Simulation summary

| crystal | space group | case | theory | volume per atom [Å^3/atom] |
|---|---|---|---|---|
| SiTeS4 | C2221 | - | r²SCAN+rVV10 | 27.4 |
| ScTi4N5 | C2/m | - | r2SCAN | 10.0 |
| Fe4KN4 | #65 | - | r2SCAN | 15.8 |
| Be3Pd2Fe | #123 | - | r2SCAN | 10.7 |
| NaAlC2O6 | #148 | - | r2SCAN | 9.7 |
| InVO3 | C2 | - | r²SCAN+U | 11.7 |
| RuCoSr2O6 | #12 | - | r²SCAN+U | 12.0 |
| Hg3SeS2 | #9 | - | HSEsol | 26.1 |
| ZnVN2 | Pna21 | - | r2SCAN | 11.5 |
| Ga3C | C2 | - | r2SCAN | 15.7 |
| SnScBiO5 | #55 | - | r²SCAN+rVV10 | 13.3 |
| BaMg3Cd2Bi4 | P-3m1 | - | r²SCAN+rVV10 | 30.9 |
| FeMnF5 | #14 | - | r²SCAN+U | 12.9 |
| Ga2RuMn | #225 | - | r2SCAN | 13.8 |
| V4O8PF | #85 | - | r²SCAN+U | 12.1 |
| HfGaHO3 | #61 | - | r2SCAN | 12.6 |
| In3Ca3O4 | #164 | no spin | r2SCAN | 16.8 |
| NaFeO4Se | #61 | - | r²SCAN+U+rVV10 | 12.7 |
| InSi3N5 | P21 | - | r2SCAN | 11.6 |
| RuCrSrBaO6 | #186 | - | r2SCAN | 12.8 |
| Ru2VO6 | P21/c | - | r²SCAN+U | 10.3 |
| Mn3CSb | #166 | - | r2SCAN | 13.9 |
| AuSbS3 | #11 | - | r²SCAN+rVV10 | 22.6 |
| CoSnF4 | P21/c | - | r²SCAN+U+rVV10 | 14.3 |
| W5N6 | #193 | - | r2SCAN | 10.6 |
| Al5Ga3O12 | #2 | - | r²SCANh | 8.8 |
| InNi3IO8 | #166 | - | r²SCAN+U | 14.1 |
| Pb2HfTiO6 | I4mm | - | r²SCAN+rVV10 | 13.2 |
| Rh2Mn2MgP4 | #11 | - | r²SCAN+rVV10 | 15.1 |
| Au3LaC3 | #12 | - | r2SCAN | 17.6 |
| TiMnAuP | Cm | - | r²SCAN+rVV10 | 14.2 |
| Ir3BSb | P21/m | - | r²SCAN+rVV10 | 15.3 |